When the Na_{Si} defect in beta-trisilicon tetranitride in P63/m is calculated with DFT-r2SCAN (remark: this charge state isn't settled), the Bader charge of the Na atom (defect charge +3) is 0.87 e, the Bader charge of the Na atom (defect charge 0) is 0.86 e, the Bader charge of the Na atom (defect charge -1) is 0.85 e, the Bader charge of the Na atom (defect charge -2) is 0.85 e and the Bader charge of the Na atom (defect charge -3) is 0.82 e.

When the Na_{Mo} defect in 2H-molybdenum(IV) selenide is calculated with r2SCAN+rVV10 (remark: this charge state isn't settled), the Bader charge of the Na atom (defect charge -3) is 0.80 e.

We ran DFT-r2SCAN on the Na_{i} defect in gallium(III) phosphide (GaP) and found that its Bader charge of the Na atom (defect charge +1) is 0.79 e.

We ran r2SCAN+rVV10 on Na on Mo's site in 3R-MoS2 in R3m and found that its Bader charge of the Na atom (defect charge 0) is 0.81 e, its Bader charge of the Na atom (defect charge -2) is 0.81 e and its Bader charge of the Na atom (defect charge -3) is 0.81 e.

We ran DFT-r2SCAN on the Na_{Al} defect in aluminium arsenide (AlAs) and found that its Bader charge of the Na atom (defect charge +1) is 0.83 e and its Bader charge of the Na atom (defect charge -2) is 0.78 e.

When the Na_{Cd} defect in wurtzite cadmium(II) selenide is calculated with r2SCAN+rVV10, the Bader charge of the Na atom (defect charge -1) is 0.83 e.